Ti5Ge3 (titanium germanide) [P63/mcm, no. 193], copper-for-germanium substitution (CuGe), 1 out of 12
functional: r2SCAN-L
density of states N(E) averaged over approximately EF ± 0.4 eV: 0.769 states/eV per atom